PET-OMat-S (machine-learned potential) gives monoclinic ZrTi$_6$C$_2$N$_5$ [Cm, No. 8] (remark: without LO-TO splitting) an ω$_{max}$(Γ) of 669 cm-1.